Computed values

Within vdW-DF-cx, MoRu (space group Pm-3m) is found to have an E_f of 0.4 eV/atom. Within r2SCAN+D3(BJ), PtNbSe4 (space group P2/m) is found to have an E_f of -0.6 eV/atom. La-438 (space group I4/mmm) was studied in DFT (r2SCAN), where its E_f equals -2.7 eV/atom. ordered TiS0.5SeTe0.5 (space group P3m1) was studied in DFT (LDA) (remark: doubtful: it includes the strain energy of another functional's geometry), where its E_f equals -1.1 eV/atom. Within hybrid DFT (HSE06), SrMg2Pt (space group R3m) (remark: doubtful: it includes the strain energy of another functional's geometry) is found to have an E_f of -0.6 eV/atom. Au2CdSnS3Se (space group Cm) was studied in optB86b-vdW (remark: doubtful: it includes the strain energy of another functional's geometry), where its E_f equals -0.2 eV/atom. Within SevenNet-l3i5 (machine-learned potential), SrLa2PbO6 (space group R-3) is found to have an E_f of -2.5 eV/atom. Within rVV10, MnZnS2 (space group P-4m2) is found to have an E_f of -0.6 eV/atom.